Computed values

DFT (PBEsol) predicts that YScAl2N4 in Pmmm, No. 47 (remark: doubtful: it includes the strain energy of another functional's geometry) has an energy of mixing from YSc3N4 and YAl3N4 in the Pmmm structure of 141.7 meV/atom.